| Formula | System | Functional | Remark | Result |
|---|---|---|---|---|
| Al(CH<sub>3</sub>)<sub>3</sub> + CH<sub>3</sub>CH<sub>2</sub>OH → Al(CH<sub>3</sub>CH<sub>2</sub>O)(CH<sub>3</sub>)<sub>2</sub> + CH<sub>4</sub> (gas-phase protonolysis) | - | transition-state theory with Eckart tunneling on CCSD(T)//ωB97X-D3(BJ) | the same calculation in ωB97M-V missed its lab check on rates; overstated, as the saddle lies below the reactants | log₁₀[k<sub>∞</sub>(100 °C)/(cm³ molec⁻¹ s⁻¹)] -12.4; log₁₀[k<sub>∞</sub>(200 °C)/(cm³ molec⁻¹ s⁻¹)] -12.8; log₁₀[k<sub>∞</sub>(300 °C)/(cm³ molec⁻¹ s⁻¹)] -13.1; log₁₀[k<sub>∞</sub>(400 °C)/(cm³ molec⁻¹ s⁻¹)] -13.2 |
| Ru(OH)F<sub>4</sub> + H<sub>2</sub>O → Ru(OH)<sub>2</sub>F<sub>3</sub> + HF (gas-phase protonolysis) | - | transition-state theory with Eckart tunneling on PW6B95-D3(BJ)//ωB97X-D3(BJ) | the same calculation in ωB97M-V missed its lab check on rates; needs a change of spin, so may be far slower; overstated, as the saddle lies below the reactants | log10 of the second-order rate constant (cm^3 molecule^-1 s^-1) for the S = 3/2 pathway at 100 °C in the infinite-pressure limit -9.3; log10 of the second-order rate constant (cm^3 molecule^-1 s^-1) for the S = 3/2 pathway at 200 °C in the infinite-pressure limit -9.7; log10 of the second-order rate constant (cm^3 molecule^-1 s^-1) for the S = 3/2 pathway at 300 °C in the infinite-pressure limit -10.3; log10 of the second-order rate constant (cm^3 molecule^-1 s^-1) for the S = 3/2 pathway at 400 °C in the infinite-pressure limit -10.8 |
| gas-phase protolysis Ru(C2H5)Cp(CO)2 + H2O2 → Ru(OOH)Cp(CO)2 + C2H6 | - | transition-state theory with Eckart tunneling on r2SCAN-D4//ωB97X-D3(BJ) | the same calculation in ωB97M-V missed its lab check on rates | log₁₀[k<sub>∞</sub>(100 °C)/(cm³ molec⁻¹ s⁻¹)] -33.8; log₁₀[k<sub>∞</sub>(200 °C)/(cm³ molec⁻¹ s⁻¹)] -29.7; log₁₀[k<sub>∞</sub>(300 °C)/(cm³ molec⁻¹ s⁻¹)] -27.0; log₁₀[k<sub>∞</sub>(400 °C)/(cm³ molec⁻¹ s⁻¹)] -25.0 |
| gas-phase ligand exchange between SiH(CH<sub>3</sub>)<sub>3</sub> and SiCl(CH<sub>3</sub>)<sub>3</sub> to form SiHCl(CH<sub>3</sub>)<sub>2</sub> and Si(CH<sub>3</sub>)<sub>4</sub> | - | transition-state theory with Eckart tunneling on PW6B95-D3(BJ)//ωB97X-D3(BJ) | not checked against measurements | log₁₀[k<sub>∞</sub>(100 °C)/(cm³ molec⁻¹ s⁻¹)] -46.4; log₁₀[k<sub>∞</sub>(200 °C)/(cm³ molec⁻¹ s⁻¹)] -39.9; log₁₀[k<sub>∞</sub>(300 °C)/(cm³ molec⁻¹ s⁻¹)] -35.6; log₁₀[k<sub>∞</sub>(400 °C)/(cm³ molec⁻¹ s⁻¹)] -32.5 |
| Pt(acac)2(g) + CH<sub>3</sub>(g) → Pt(CH<sub>3</sub>C(O)CHC(CH<sub>2</sub>)O)(acac)(g) + CH<sub>4</sub>(g) | acac: acetylacetonate | transition-state theory with Eckart tunneling on PW6B95-D3(BJ)//ωB97X-D3(BJ) | not checked against measurements | log₁₀[k<sub>∞</sub>(100 °C)/(cm³ molec⁻¹ s⁻¹)] -16.0; log₁₀[k<sub>∞</sub>(200 °C)/(cm³ molec⁻¹ s⁻¹)] -15.4; log₁₀[k<sub>∞</sub>(300 °C)/(cm³ molec⁻¹ s⁻¹)] -14.9; log₁₀[k<sub>∞</sub>(400 °C)/(cm³ molec⁻¹ s⁻¹)] -14.5 |
| WH(O)F<sub>3</sub> + H<sub>2</sub> → WH<sub>2</sub>(O)F<sub>2</sub> + HF (gas-phase protonolysis) | - | transition-state theory with Eckart tunneling on CCSD(T)//ωB97X-D3(BJ) (ωB97X-V for some structures) | the same calculation in ωB97M-V missed its lab check on rates; its basis overbinds saddles with such heavy atoms, so the barrier is probably too low | log₁₀[k<sub>∞</sub>(100 °C)/(cm³ molec⁻¹ s⁻¹)] -33.3; log₁₀[k<sub>∞</sub>(200 °C)/(cm³ molec⁻¹ s⁻¹)] -28.8; log₁₀[k<sub>∞</sub>(300 °C)/(cm³ molec⁻¹ s⁻¹)] -25.9; log₁₀[k<sub>∞</sub>(400 °C)/(cm³ molec⁻¹ s⁻¹)] -23.8 |
| the gas-phase protolysis SiCl3NH2 + NH3 → SiCl2(NH2)2 + HCl | - | transition-state theory with Eckart tunneling on r2SCAN-D4//ωB97X-D3(BJ) | the same calculation in ωB97M-V missed its lab check on rates | log₁₀[k<sub>∞</sub>(100 °C)/(cm³ molec⁻¹ s⁻¹)] -18.4; log₁₀[k<sub>∞</sub>(200 °C)/(cm³ molec⁻¹ s⁻¹)] -17.5; log₁₀[k<sub>∞</sub>(300 °C)/(cm³ molec⁻¹ s⁻¹)] -16.9; log₁₀[k<sub>∞</sub>(400 °C)/(cm³ molec⁻¹ s⁻¹)] -16.4 |
| gas-phase reaction of the acetylacetonate complex Ir(acac)(CO)<sub>2</sub> with CH<sub>3</sub>SH to form Ir(CH<sub>3</sub>S)(CO)<sub>2</sub> and enol acetylacetone | Hacac: acetylacetone (enol), acac: acetylacetonate | transition-state theory with Eckart tunneling on ωB97M-V//ωB97X-D3(BJ) | this method missed its lab check on rates; in ωB97M-V at 300 °C it's limited by the products' separation, so only an upper bound; part of the path wasn't followed, so the barrier may be higher | log₁₀[k<sub>∞</sub>(100 °C)/(cm³ molec⁻¹ s⁻¹)] -22.3; log₁₀[k<sub>∞</sub>(200 °C)/(cm³ molec⁻¹ s⁻¹)] -19.3; log₁₀[k<sub>∞</sub>(300 °C)/(cm³ molec⁻¹ s⁻¹)] -17.6; log₁₀[k<sub>∞</sub>(400 °C)/(cm³ molec⁻¹ s⁻¹)] -16.9 |
| Ti(CH<sub>3</sub>CH(CH<sub>3</sub>)O)4 + HCOOH → Ti(CH<sub>3</sub>CH(CH<sub>3</sub>)O)3(HCOO) + CH<sub>3</sub>CH(CH<sub>3</sub>)OH (gas phase) | - | transition-state theory with Eckart tunneling on PW6B95-D3(BJ)//ωB97X-D3(BJ) | the same calculation in ωB97M-V missed its lab check on rates; overstated, as the saddle lies below the reactants | log₁₀[k<sub>∞</sub>(100 °C)/(cm³ molec⁻¹ s⁻¹)] -9.5; log₁₀[k<sub>∞</sub>(200 °C)/(cm³ molec⁻¹ s⁻¹)] -9.8; log₁₀[k<sub>∞</sub>(300 °C)/(cm³ molec⁻¹ s⁻¹)] -10.6; log₁₀[k<sub>∞</sub>(400 °C)/(cm³ molec⁻¹ s⁻¹)] -11.2 |
| Rh(NH<sub>2</sub>)<sub>2</sub>F<sub>4</sub> + NH<sub>3</sub> → Rh(NH<sub>2</sub>)<sub>3</sub>F<sub>3</sub> + HF (gas-phase protonolysis) | - | transition-state theory with Eckart tunneling on ωB97M-V//ωB97X-D3(BJ) | this method missed its lab check on rates; needs a change of spin, so may be far slower | log10 of the second-order rate constant (cm^3 molecule^-1 s^-1) for the S = 3/2 pathway at 100 °C in the infinite-pressure limit -16.2; log10 of the second-order rate constant (cm^3 molecule^-1 s^-1) for the S = 3/2 pathway at 200 °C in the infinite-pressure limit -15.4; log10 of the second-order rate constant (cm^3 molecule^-1 s^-1) for the S = 3/2 pathway at 300 °C in the infinite-pressure limit -14.8; log10 of the second-order rate constant (cm^3 molecule^-1 s^-1) for the S = 3/2 pathway at 400 °C in the infinite-pressure limit -14.4 |
| gas-phase silylation Mo((CH3)3CN)2Cl2 + SiH4 → Mo((CH3)3CN)2(SiH3)Cl + HCl | - | transition-state theory with Eckart tunneling on ωB97M-V//ωB97X-D3(BJ) | not checked against measurements | log₁₀[k<sub>∞</sub>(100 °C)/(cm³ molec⁻¹ s⁻¹)] -32.7; log₁₀[k<sub>∞</sub>(200 °C)/(cm³ molec⁻¹ s⁻¹)] -28.6; log₁₀[k<sub>∞</sub>(300 °C)/(cm³ molec⁻¹ s⁻¹)] -25.9; log₁₀[k<sub>∞</sub>(400 °C)/(cm³ molec⁻¹ s⁻¹)] -24.0 |
| Si(CH<sub>3</sub>)<sub>3</sub>(N(CH<sub>3</sub>)<sub>2</sub>)(g) + PH<sub>3</sub>(g) → CH<sub>3</sub>N(CH<sub>3</sub>)Si(CH<sub>3</sub>)<sub>2</sub>PH<sub>2</sub>(g) + CH<sub>4</sub>(g) | - | transition-state theory with Eckart tunneling on ωB97M-V//ωB97X-D3(BJ) | this method missed its lab check on rates | log₁₀[k<sub>∞</sub>(100 °C)/(cm³ molec⁻¹ s⁻¹)] -52.1; log₁₀[k<sub>∞</sub>(200 °C)/(cm³ molec⁻¹ s⁻¹)] -44.1; log₁₀[k<sub>∞</sub>(300 °C)/(cm³ molec⁻¹ s⁻¹)] -38.9; log₁₀[k<sub>∞</sub>(400 °C)/(cm³ molec⁻¹ s⁻¹)] -35.2 |
| the gas-phase ligand exchange WBr5 + BCl3 → WBr4Cl + BBrCl2 | - | transition-state theory with Eckart tunneling on PW6B95-D3(BJ)//ωB97X-D3(BJ) | not checked against measurements; strong spin-orbit coupling is left out | log₁₀[k<sub>∞</sub>(100 °C)/(cm³ molec⁻¹ s⁻¹)] -17.6; log₁₀[k<sub>∞</sub>(200 °C)/(cm³ molec⁻¹ s⁻¹)] -17.2; log₁₀[k<sub>∞</sub>(300 °C)/(cm³ molec⁻¹ s⁻¹)] -16.9; log₁₀[k<sub>∞</sub>(400 °C)/(cm³ molec⁻¹ s⁻¹)] -16.7 |
| gas-phase protolysis MoHCp2(OH) + H2O → MoCp2(OH)2 + H2 | - | transition-state theory with Eckart tunneling on PBE0-D3(BJ)//ωB97X-D3(BJ) | the same calculation in ωB97M-V missed its lab check on rates | log₁₀[k<sub>∞</sub>(100 °C)/(cm³ molec⁻¹ s⁻¹)] -38.9; log₁₀[k<sub>∞</sub>(200 °C)/(cm³ molec⁻¹ s⁻¹)] -33.5; log₁₀[k<sub>∞</sub>(300 °C)/(cm³ molec⁻¹ s⁻¹)] -29.9; log₁₀[k<sub>∞</sub>(400 °C)/(cm³ molec⁻¹ s⁻¹)] -27.4 |
| the gas-phase protolysis MnCp2 + HI → MnCpI + CpH | - | transition-state theory with Eckart tunneling on ωB97M-V//ωB97X-D3(BJ) | this method missed its lab check on rates; a ground state's spin is unsure | log₁₀[k<sub>∞</sub>(100 °C)/(cm³ molec⁻¹ s⁻¹)] -16.4; log₁₀[k<sub>∞</sub>(200 °C)/(cm³ molec⁻¹ s⁻¹)] -15.7; log₁₀[k<sub>∞</sub>(300 °C)/(cm³ molec⁻¹ s⁻¹)] -15.2; log₁₀[k<sub>∞</sub>(400 °C)/(cm³ molec⁻¹ s⁻¹)] -14.8 |
| vapor-phase conversion of Ni(PF<sub>3</sub>)<sub>3</sub> into Ni(C<sub>2</sub>H<sub>5</sub>)I(PF<sub>3</sub>)<sub>3</sub> via CH<sub>3</sub>CH<sub>2</sub>I oxidative addition | - | transition-state theory with Eckart tunneling on PW6B95-D3(BJ)//ωB97X-D3(BJ) | the same calculation in ωB97M-V missed its lab check on rates; may be far slower at low pressure; backside and radical paths weren't searched | log₁₀[k<sub>∞</sub>(100 °C)/(cm³ molec⁻¹ s⁻¹)] -23.2; log₁₀[k<sub>∞</sub>(200 °C)/(cm³ molec⁻¹ s⁻¹)] -21.6; log₁₀[k<sub>∞</sub>(300 °C)/(cm³ molec⁻¹ s⁻¹)] -20.6; log₁₀[k<sub>∞</sub>(400 °C)/(cm³ molec⁻¹ s⁻¹)] -19.8 |